Fr3OsO4 [I4/mmm] by r2SCAN → site-projected magnetic moment of Os 0.34 μB
SrCoF6 [R-3] by r2SCAN+U → site-projected magnetic moment of Co 0.90 μB
PdF5 [C2/c] by r2SCAN+rVV10 → site-projected magnetic moment of Pd 0.32 μB
ScZr4In5 [P4/mmm] by r2SCAN → site-projected magnetic moment of Sc 0.43 μB
RbYb(SO4)2 [P2/c] by r2SCAN → site-projected magnetic moment of Yb 0.92 μB
Co6RhPt [P-6m2] by r2SCAN → site-projected magnetic moment of Rh 0.79 μB, site-projected magnetic moment of Pt 0.38 μB
Tl2UF6 [Immm] by r2SCAN+U → site-projected magnetic moment of U 1.68 μB
Li5CmO5 [C2/m] by r2SCAN → magnetic moment per Cm site 4.93 μB
Na4BaCu3F12 [Im-3] by r2SCAN → site-projected magnetic moment of Cu 0.76 μB, site-projected magnetic moment of F 0.06 μB
Li2CaUCl8 [P-1] by r2SCAN+U → site-projected magnetic moment of U 1.87 μB
CsK2TiF6 [P21/c] by r2SCAN+U → site-projected magnetic moment of Ti 0.72 μB
Sr3Mn2O6 [R-3c] by r2SCAN+U → site-projected magnetic moment of O 0.04 μB